Computed values

According to DD-PBE0 on HSE06 geometries, a Ga-on-As antisite complexed with a Ga-on-As antisite (GaAs–GaAs) in GaAs (charge +1, spin 1/2, about Cs symmetry, nucleus: Ga with 4 As at 2.44 to 2.45 Å, 5.72 Å from the atom with the most spin, mean of 2 alike) (remark: the ground state is unsure) has a net spin on the atom (in its Voronoi cell) of 0.021 electrons.
According to r2SCAN meta-GGA, a Ga atom (bonded to 4 O; 3.99 Å from the defect) at an O vacancy (charge 0; the missing O was bonded to 2 In and 2 Ga; nearest metals Ga at 1.7 Å, In at 2.3 Å, Ga at 2.4 Å, In at 2.5 Å and Ga at 3.5 Å) in indium gallium oxide (amorphous, 3 In per 1 Ga) (remark: not checked against measurements; a learned potential made the glass; the structure isn't a minimum in HSE06; it may ionize in a larger cell; with the core hole its sign may differ) has an initial-state Ga 1s binding-energy shift (relative to its element's mean in the defect-free film) of -0.34 eV and an initial-state Ga 1s binding-energy shift (relative to the same atom without the defect) of -0.04 eV.
According to r²SCAN-D4//ωB97X-D3(BJ), Sc(N(CH$_{3}$)$_{2}$)3 + CH$_{3}$ → Sc(CH$_{3}$NCH$_{2}$)(N(CH$_{3}$)$_{2}$)2 + CH$_{4}$ in the gas phase (remark: the same calculation in ωB97M-V missed its lab check on transition metals' reaction enthalpies) has a reaction enthalpy at 298 K of -96.7 kJ/mol.
According to HSE06 ΔSCF on r²SCAN geometries, an In atom (neighbours O at 2.08, 2.11, 2.13, 2.13, 2.38 and 2.41 Å; nearest metal Ga at 3.05 Å) in amorphous In-Ga-Zn-O (In:Ga:Zn = 2:3:1) (melt-quench model no. 5, without defects) (remark: not checked against measurements; a learned potential made the glass) has a core-level In 3d binding-energy shift (relative to its element's mean in the defect-free film) of 0.05 eV.
At the r2SCAN meta-GGA level, an O atom (bonded to 1 In, 1 Ga and 2 Zn; 2.60 Å from the defect) at an O vacancy (charge +2; the missing O was bonded to 1 In and 3 Zn; nearest metals Zn at 2.0 Å, Zn at 2.0 Å, In at 2.4 Å, Zn at 2.5 Å and Zn at 2.9 Å) in amorphous In-Ga-Zn-O (In:Ga:Zn = 1:3:6) (remark: not checked against measurements; a learned potential made the glass; without the cell's charged background, about 0.2 eV higher per unit of positive charge; with the core hole its sign may differ) shows an initial-state O 1s binding-energy shift (relative to its element's mean in the defect-free film) of 0.71 eV and an initial-state O 1s binding-energy shift (relative to the same atom without the defect) of 0.30 eV.
At the r²SCAN molecular dynamics level, one impact of a neutral 50 eV Ar atom on bare Mo(110) (incident along the normal, aimed at a point 0.1 Å from the highest Mo atom, on a line that passes 0.10 Å from Mo at the top and 1.47 Å from Mo 2.1 Å below the top, slab at 0 K, depths below the host's highest atom, negative above it) (remark: one trajectory, not a mean) shows a gain in potential energy (at 28.3 fs) of 5.89 eV, a gain in potential energy (at 38.2 fs) of 13.58 eV, a gain in potential energy (at 46.9 fs) of 13.82 eV, a gain in potential energy (at 55.6 fs) of 13.65 eV, a gain in potential energy (at 64.3 fs) of 18.48 eV and a gain in potential energy (at 107.4 fs) of 27.27 eV.
At the HSE06 hybrid DFT level, F replacing O complexed with Sc replacing Hf (FO–ScHf) in polar orthorhombic HfO$_{2}$ (Pca2$_{1}$, No. 29) (charge +1, spin 1/2, on the O site with 3 Hf at a mean 2.10 Å, about C1 symmetry, nucleus: Sc with 6 O at 2.08 to 2.27 Å and 1 F at 2.15 Å, part of the defect, 2.27 Å from the atom with the most spin) (remark: a lower, rearranged state exists; the electron may be partly the host's own) shows a net spin on the atom (in its Voronoi cell) of -0.007 electrons, a net s spin on the atom (in its PAW sphere) of -0.001 electrons, a net p spin on the atom (in its PAW sphere) of -0.001 electrons and a net d spin on the atom (in its PAW sphere) of -0.008 electrons.
According to optB88-vdW//rev-vdW-DF2, Al(C2H5)3 adsorbed on Al-terminated RuAl(100) precovered with 2.5 Me-amd per nm² (1.61 nm² cell, Me-amd: N,N'-dimethylacetamidinate) (remark: a rough estimate, and no saddle; the path's top lies elsewhere) has an energy to press the molecule through the layer, relative to the gas of 0.05 eV.